DFT-r2SCAN predicts that an In atom (bonded to 6 O at 2.12 to 2.24 Å) in amorphous InGaZnO4 of low density (5.53 g/cm³) (defect-free, quenched sample 3) (remark: such values missed their lab check, which had only other elements; a learned potential made the glass) has a ¹¹⁵In NMR quadrupolar coupling parameter C_Q of -120 MHz and a η (EFG) of 0.70.